According to r²SCAN+rVV10 with HSE06 band edges, the trigonal MgCl2(0001)/cubic SiC2N4(111) heterojunction has a valence-band edge of MgCl2 above that of SiC2N4 of -1.42 eV and a conduction-band edge of MgCl2 above that of SiC2N4 of 0.0145 eV.